| Formula | Case | Functional | Remark | Al-O bond length (min) [angstrom] | Al-O bond length (max) [angstrom] | Length of the Al-F bond to the adsorbed species [angstrom] |
|---|---|---|---|---|---|---|
| bare non-crystalline Al2O3 | surface Al atom (bonded to 3 O, and to F of the adsorbate; 0.6 Å below the adsorbate-free surface's top heavy atom) beside reacted HF (split into F (on Al) and H (on O)), coverage 0.90 per nm² | r2SCAN+rVV10 | one small patch, and a learned potential made the glass; other products may be lower | 1.67 | 1.88 | 1.68 |